A Zn atom (bonded to 4 O at 1.90 to 2.13 Å) in amorphous InGaZnO4 of low density (5.24 g/cm³) (defect-free, quenched sample 5) was studied in DFT (r2SCAN) (remark: such values missed their lab check; a learned potential made the glass), where its ⁶⁷Zn quadrupole coupling constant (C_Q) equals -20.4 MHz and its electric field gradient asymmetry parameter equals 0.69.